Simulation summary

crystal & space group & method & K0 [GPa] \\
\hline
AlAu₆Mg & Fm3̄m & HSE06 hybrid DFT & 132 \\
Hg3As2Br2 & P-1 & rVV10 & 23 \\
Cl₃Cs₂ISn & I4mm & DFT-LDA & 20 \\
NbTaW₂ & Fm3̄m & PET-OMAD-S (machine-learned potential) & 224 \\